Compound & Case & Method & Remark & Result \\
\hline
a shorted capacitor of tetragonal (P4mm) PbZr0.5Ti0.5O3 (001) between SrO-ended SrRuO3(001) electrodes & 17 cation planes thick, ending in (Zr,Ti)O2, ordered alloy, cubic perovskite SrRuO3 strained to fit the film, abrupt single-domain model, planes counted from the interface that the polarization points away from & r2SCAN+rVV10 & not checked against measurements & average cation Bader charge in cation layer 13 2.47 e; average cation Bader charge in cation layer 14 1.41 e; average cation Bader charge in cation layer 15 2.47 e; average cation Bader charge in cation layer 16 1.40 e; average cation Bader charge in cation layer 17 2.44 e \\
a shorted capacitor of tetragonal (P4mm) PbTiO3 (001) between SrO-ended SrRuO3(001) electrodes & 17 cation planes thick, ending in TiO2, at -1% biaxial strain, cubic perovskite SrRuO3 strained to fit the film, abrupt single-domain model, planes counted from the interface that the polarization points away from & r2SCAN+rVV10 & not checked against measurements & average cation Bader charge in cation layer 13 2.31 e; average cation Bader charge in cation layer 14 1.44 e; average cation Bader charge in cation layer 15 2.31 e; average cation Bader charge in cation layer 16 1.43 e; average cation Bader charge in cation layer 17 2.28 e \\
FE KNbO$_3$ (tetragonal, P4mm, (001) orientation) between the Ir-terminated faces of two IrAl(001) electrodes shorted together & 17 cation planes thick, ending in KO, CsCl-type IrAl strained to fit the film, abrupt single-domain model, planes counted from the interface that the polarization points away from & r2SCAN+rVV10 & not checked against measurements; the electrode is strained by up to 6.1% & average cation Bader charge in cation layer 13 0.83 e; average cation Bader charge in cation layer 14 2.86 e; average cation Bader charge in cation layer 15 0.83 e; average cation Bader charge in cation layer 16 2.80 e; average cation Bader charge in cation layer 17 0.78 e \\
tetragonal BaTiO$_3$(001) thin film (space group P4mm) with platinum (001) top and bottom electrodes shorted together & 13 cation planes thick, ending in BaO, fcc Pt strained to fit the film, abrupt single-domain model, planes counted from the interface that the polarization points away from & r2SCAN+rVV10 & not checked against measurements & average cation Bader charge in cation layer 13 1.54 e \\
tetragonal PbTiO$_3$(001) thin film (space group P4mm) with platinum (001) top and bottom electrodes shorted together & 17 cation planes thick, ending in PbO, fcc Pt strained to fit the film, abrupt single-domain model, with Ca in place of all the outermost cations at its top interface, polarized away from the top interface, planes counted from the interface that the polarization points away from & r2SCAN+rVV10 & not checked against measurements & average cation Bader charge in cation layer 13 1.43 e; average cation Bader charge in cation layer 14 2.30 e; average cation Bader charge in cation layer 15 1.43 e; average cation Bader charge in cation layer 16 2.29 e; average cation Bader charge in cation layer 17 1.18 e \\
tetragonal KNbO$_3$(001) thin film (space group P4mm) with palladium (001) top and bottom electrodes shorted together & 16 cation planes thick, ending in NbO2 below and KO above, fcc Pd strained to fit the film, abrupt single-domain model, polarized toward the top interface, reached by spontaneous reversal from the opposite polarity, planes counted from the interface that the polarization points away from & r2SCAN+rVV10 & not checked against measurements & average cation Bader charge in cation layer 13 2.84 e; average cation Bader charge in cation layer 14 0.83 e; average cation Bader charge in cation layer 15 2.81 e; average cation Bader charge in cation layer 16 0.80 e \\
tetragonal PbTiO$_3$(001) thin film (space group P4mm) with palladium (001) top and bottom electrodes shorted together & 16 cation planes thick, ending in TiO2 below and PbO above, fcc Pd strained to fit the film, abrupt single-domain model, polarized toward the top interface, planes counted from the interface that the polarization points away from & r2SCAN+rVV10 & not checked against measurements & average cation Bader charge in cation layer 13 2.29 e; average cation Bader charge in cation layer 14 1.43 e; average cation Bader charge in cation layer 15 2.29 e; average cation Bader charge in cation layer 16 1.12 e \\
tetragonal KNbO$_3$(001) thin film (space group P4mm) with iridium (001) top and bottom electrodes shorted together & 17 cation planes thick, ending in KO, fcc Ir strained to fit the film, abrupt single-domain model, planes counted from the interface that the polarization points away from & r2SCAN+rVV10 & not checked against measurements & average cation Bader charge in cation layer 13 0.83 e; average cation Bader charge in cation layer 14 2.85 e; average cation Bader charge in cation layer 15 0.83 e; average cation Bader charge in cation layer 16 2.81 e; average cation Bader charge in cation layer 17 0.78 e \\
short-circuited metal-ferroelectric-metal capacitor of P4mm KNbO$_3$(001) with IrO$_2$-terminated SrIrO$_3$(001) as the metal & 17 cation planes thick, ending in KO, cubic perovskite SrIrO3 strained to fit the film, abrupt single-domain model, planes counted from the interface that the polarization points away from & r2SCAN+rVV10 & not checked against measurements & average cation Bader charge in cation layer 13 0.83 e; average cation Bader charge in cation layer 14 2.87 e; average cation Bader charge in cation layer 15 0.83 e; average cation Bader charge in cation layer 16 2.84 e; average cation Bader charge in cation layer 17 0.84 e \\
a shorted capacitor of tetragonal (P4mm) BaTiO3 (001) between SrO-ended SrRuO3(001) electrodes & 17 cation planes thick, ending in TiO2, at -2% biaxial strain, cubic perovskite SrRuO3 strained to fit the film, abrupt single-domain model, planes counted from the interface that the polarization points away from & r2SCAN+rVV10 & not checked against measurements & average cation Bader charge in cation layer 13 2.29 e; average cation Bader charge in cation layer 14 1.56 e; average cation Bader charge in cation layer 15 2.29 e; average cation Bader charge in cation layer 16 1.56 e; average cation Bader charge in cation layer 17 2.28 e \\
tetragonal PbTiO$_3$(001) thin film (space group P4mm) with rhodium (001) top and bottom electrodes shorted together & 17 cation planes thick, ending in TiO2, fcc Rh strained to fit the film, abrupt single-domain model, planes counted from the interface that the polarization points away from & r2SCAN+rVV10 & not checked against measurements & average cation Bader charge in cation layer 13 2.30 e; average cation Bader charge in cation layer 14 1.43 e; average cation Bader charge in cation layer 15 2.29 e; average cation Bader charge in cation layer 16 1.42 e; average cation Bader charge in cation layer 17 2.02 e \\
a shorted capacitor of tetragonal (P4mm) KNbO3 (001) between Pt(001) electrodes & 17 cation planes thick, ending in NbO2, fcc Pt strained to fit the film, abrupt single-domain model, planes counted from the interface that the polarization points away from & r2SCAN+rVV10 & not checked against measurements & average cation Bader charge in cation layer 13 2.85 e; average cation Bader charge in cation layer 14 0.83 e; average cation Bader charge in cation layer 15 2.84 e; average cation Bader charge in cation layer 16 0.83 e; average cation Bader charge in cation layer 17 2.55 e \\
FE KNbO$_3$ (tetragonal, P4mm, (001) orientation) between the Co-terminated faces of two CoAl(001) electrodes shorted together & 17 cation planes thick, ending in KO, CsCl-type CoAl strained to fit the film, abrupt single-domain model, planes counted from the interface that the polarization points away from & r2SCAN+rVV10 & not checked against measurements & average cation Bader charge in cation layer 13 0.83 e; average cation Bader charge in cation layer 14 2.86 e; average cation Bader charge in cation layer 15 0.83 e; average cation Bader charge in cation layer 16 2.81 e; average cation Bader charge in cation layer 17 0.77 e \\
short-circuited metal-ferroelectric-metal capacitor of P4mm PbTiO$_3$(001) with SrO-terminated SrNbO$_3$(001) as the metal & 17 cation planes thick, ending in TiO2, cubic perovskite SrNbO3 strained to fit the film, abrupt single-domain model, planes counted from the interface that the polarization points away from & r2SCAN+rVV10 & not checked against measurements & average cation Bader charge in cation layer 13 2.26 e; average cation Bader charge in cation layer 14 1.42 e; average cation Bader charge in cation layer 15 2.24 e; average cation Bader charge in cation layer 16 1.42 e; average cation Bader charge in cation layer 17 2.22 e \\